First-principles data

r2SCAN+rVV10 gives BaCu2S2(101) on La2O2Se(0001) a work of separation of 0.85 J m⁻², a minimum atom–atom distance between film and substrate of 2.04 Å and an interface dipole of 1.41 eV.
r2SCAN with HSE06 band edges predicts that the Sc3CoC4/Ge(111) interface (remark: this method failed its lab check) has an n-type Schottky barrier height of 0.47 eV and a p-type Schottky barrier height of 0.18 eV.
r2SCAN with HSE06 band edges gives Zr2Si on H-terminated diamond(001) (remark: this method failed its lab check) an n-type Schottky barrier height of 4.00 eV and a p-type Schottky barrier height of 1.30 eV.
DFT (r2SCAN) predicts that the ScNi2Ga/CdZnTe2(001) interface has an interfacial energy σ of 0.02 J m⁻².
r2SCAN+rVV10 with HSE06 band edges gives Ge3N4(10-10) on top of GaAs(110) a valence band step from GaAs to Ge3N4 of -0.89 eV and a conduction band step from GaAs to Ge3N4 of 1.62 eV.
r2SCAN with hybrid band edges gives BO0.91N0.39 on a GaN substrate (remark: a learned potential made the glass) a valence-edge offset (barrier for holes) of 0.451 eV.
r2SCAN+rVV10 predicts that a Zn(0001) contact to ML ZrSe3 (remark: the sheet didn't stay whole) has an unrelaxed W_sep of 0.992 J m⁻², a monolayer–substrate separation of 2.879 Å, a contact work function of 4.305 eV and a change in vacuum level upon adsorption of the 2D material of 0.872 eV.
r2SCAN+rVV10 with HSE06 band edges predicts that Pnma GeS(100) on Cmc21 Mg2PN3(100) has a valence band step from Mg2PN3 to GeS of 0.93 eV and a conduction band step from Mg2PN3 to GeS of -2.53 eV.